Simulation summary

In₁₃P₁₁S₃ (415̄0) surface (P3, No. 143) by r²SCAN (remark: may be polar) -> γ_surf 0.66 J/m²
K₂Na₇Sb₃ (0001) surface (P3̄m1, No. 164) by r²SCAN -> γ_surf 0.33 J/m²
Mn₅GeB₂ (103) surface (I4/mcm, No. 140) by r²SCAN -> γ_surf 1.94 J/m²
TaNb₇Mn₁₆Sn₈ (001) surface (Pmm2, No. 25) by r²SCAN -> γ_surf 1.31 J/m²